When rhombohedral B3O3N [R32, rhombohedral] is calculated with fully quasi-harmonic phonons in HSE06 (with r2SCAN's k-mesh correction), the HSE06 fully quasi-harmonic mean linear CTE at room temperature is 13.6 ppm/°C. When thortveitite (Sc2Si2O7) [C2/m] is calculated with fully quasi-harmonic phonons in HSE06 (with r2SCAN's k-mesh correction), the HSE06 fully quasi-harmonic mean linear CTE at room temperature is 2.8 ppm/°C. Experimentally, Sc2Si2O7 (C2/m) has a linear thermal expansion coefficient of 5.37 10⁻⁶/K (ceramic, 298 to 1723 K). When tetragonal platinum titanium oxide Pt2TiO6 [P42/mnm, tetragonal] is calculated with fully quasi-harmonic phonons in HSE06 (with r2SCAN's k-mesh correction), the HSE06 fully quasi-harmonic mean linear CTE at room temperature is 3.1 ppm/°C. We ran fully quasi-harmonic phonons in HSE06 (with r2SCAN's k-mesh correction) on beta-NiAl and found that its HSE06 fully quasi-harmonic mean linear CTE at room temperature is 13.1 ppm/°C. In experiments on it, the linear thermal expansion coefficient is 15.1 10⁻⁶/K (B2 (CsCl type)). When DyAlO3 [Pnma] is calculated with fully quasi-harmonic phonons in HSE06 (with r2SCAN's k-mesh correction), the HSE06 fully quasi-harmonic mean linear CTE at room temperature is 7.2 ppm/°C. We ran fully quasi-harmonic phonons in HSE06 (with r2SCAN's k-mesh correction) on anatase-type ZrO2 [I41/amd, tetragonal] and found that its HSE06 fully quasi-harmonic mean linear CTE at room temperature is 2.1 ppm/°C. In experiments on ZrO2 (phase not stated), the linear thermal expansion coefficient is 9.5 10⁻⁶/K (engineering ceramic). We ran fully quasi-harmonic phonons in HSE06 (with r2SCAN's k-mesh correction) on monoclinic Sr4Dy2NiAl2O11 [C2/m, monoclinic] and found that its HSE06 fully quasi-harmonic mean linear CTE at room temperature is 11.7 ppm/°C. We ran fully quasi-harmonic phonons in HSE06 (with r2SCAN's k-mesh correction) on rhombohedral Mg4P6N12Te [R3m, rhombohedral] and found that its HSE06 fully quasi-harmonic mean linear CTE at room temperature is 2.5 ppm/°C. We ran fully quasi-harmonic phonons in HSE06 (with r2SCAN's k-mesh correction) on orthorhombic calcium palladium oxide CaPdO3 [Cmcm, orthorhombic] and found that its HSE06 fully quasi-harmonic mean linear CTE at room temperature is 8.3 ppm/°C. We ran fully quasi-harmonic phonons in HSE06 (with r2SCAN's k-mesh correction) on orthorhombic LaYO3 [Pnma, orthorhombic] and found that its HSE06 fully quasi-harmonic mean linear CTE at room temperature is 7.5 ppm/°C. When LaYO3 (Pnma) is measured, the linear thermal expansion coefficient is 11.4 10⁻⁶/K (doped with 10 mol% Sr, moist air, dilatometry).